Calculated properties

At the PBE level, Sn3PbSi in R3m shows a ρ of 5.704 g/cc, an avg. NN distance rNN of 2.763 Å, a lattice constant a of 4.572 Å, a c lattice constant of 57.07 Å and an average distance from the Pb site to its 4 nearest neighbors of 2.879 Å.